{"compound": "substitutional Al on the Ni site at the Σ3 (112)[1-10] symmetric tilt grain boundary of CsCl-type NiAl", "system": "a single antisite in a boundary cell of area 0.80 nm²", "method": "RPBE", "remark": "not checked against measurements", "segregation energy from a substitutional site in bulk NiAl (negative if bound) (most stable site) [eV]": -0.45}